DFT results

CuZnAs (P63mc, hexagonal) | HSE06 | formation energy -0.16 eV/atom
Ba2CaAl2As4 (C2/m, monoclinic) | r2SCAN | formation energy -1.17 eV/atom
Cs3FBr2 (P-3m1) | r2SCAN | formation energy -2.33 eV/atom
In4Au4BiSb3 (P-43m, cubic) | HSE06 | formation energy -0.06 eV/atom
Mg2HfGe3O10 (Cm, monoclinic) | PBEsol | formation energy -2.28 eV/atom
InAlGaAs2Sb (Cm, monoclinic) | r2SCAN+SOC | formation energy -0.34 eV/atom
MgTi2Ir3 (P4/mmm) | vdW-DF (remark: doubtful: it includes the strain energy of another functional's geometry) | formation energy -0.83 eV/atom
CsRb2Au3Bi2 (R-3m, rhombohedral) | HSE06 (remark: doubtful: it includes the strain energy of another functional's geometry) | formation energy -0.42 eV/atom
TiPdCuIn (F-43m, cubic) | PET-OMat-S (machine-learned potential) | formation energy -0.36 eV/atom
Ba6MoWO12 (R-3, rhombohedral) | SCAN (remark: doubtful: it includes the strain energy of another functional's geometry) | formation energy -2.87 eV/atom
SrCaAuAl (Amm2) | PET-OMAD-S (machine-learned potential) | formation energy -0.46 eV/atom
Nb2W3Mo4 (P-3m1, trigonal) | r2SCAN+SOC (remark: doubtful: it includes the strain energy of another functional's geometry) | formation energy -0.09 eV/atom
Zn2RhCu (P4mm, tetragonal) | r2SCAN | formation energy -0.17 eV/atom
Sn3Ge3C2 (R3m, rhombohedral) | rSCAN (remark: doubtful: it includes the strain energy of another functional's geometry) | formation energy 0.47 eV/atom
TiNi4Ga (Cmmm, orthorhombic) | PBEsol | formation energy -0.31 eV/atom
In5GaP4Bi2 (P3m1, trigonal) | PET-MAD-S 1.6 (machine-learned potential) | formation energy -0.19 eV/atom